DFT results

Crystal	Space group	System	Theory	Result
WPd5Cu4	P4/mmm	(110) face, film thickness 7.9 Å	optB88-vdW	D(E) averaged from about 0.2 eV below to about 0.2 eV above EF 0.706 states/eV per atom
Zr3WN6	Cmc21	neutral Ar interstitial, periodic cell with 40 atoms	optB88-vdW	calculated max. energy gap near EF 1.238 eV; calculated energy gap between occupied and unoccupied states 1.238 eV
chalcopyrite CuInS2	I-42d	Lu substituting for In, 1 in 8	DFT-r2SCAN	length of lattice vector a 5.526 Å; c-axis length 11.18 Å; mean distance between the dopant and its 4 nearest neighbours 2.545 Å; relative change in volume per atom 0.610 %
K2CN2	C2/m	(100) face, film thickness 8.1 Å	r²SCAN+D3(BJ)	electron affinity 0.88 eV